Simulation summary

Calculations on In₂PBi (P3m1, #156) with GGA-PBEsol yield an average volume per atom of 31.2 Å³/atom.

With GGA-PBEsol, we obtain for IrPd2Zn (I4/mmm) a resistivity ρ at 300 K of 37.6 uOhm cm.

With rigid-ion Morse (force field), we obtain for Ba3MgO4 (Pmmm) (remark: without LO-TO splitting) a top zone-centre optical mode of 504 cm⁻¹.

Calculations on Ti2MoSn (Ama2) with MACE-MPA-0 (machine-learned potential) yield an average volume per atom of 17.1 Å³/atom.

With GGA-PBEsol, we obtain for the Ba-Ag-In compound BaAgIn₂ (R3m, #160) a lowest Γ-point phonon frequency excluding acoustic modes (imaginary reported as negative) of 57.63 cm⁻¹, an e-ph resistivity at 300 K (I ∥ ab) of 24.70 uOhm cm, a c-axis electron-phonon resistivity at 300 K of 70.58 uOhm cm, a λ_ep of 0.507 and a conduction-electron mean free path at 300 K of 7.404 nm.

Calculations on rock-salt barium monotelluride (Fm3̄m, #225) (under biaxial strain of -1.5% in the (110) plane) with rev-vdW-DF2 yield a calculated direct band gap of 1.799 eV.

With HISS, we obtain for PoCl (C2/m, #12) (under biaxial strain of +0.75% in the (001) plane) a calculated direct band gap of 1.275 eV.

Calculations on GaAl₂P₂Sb (Imm2, #44) (with the lattice vectors of GaAl₂P₂As) with GW (G0W0 from r2SCAN) yield a calculated band-gap energy of 1.56 eV.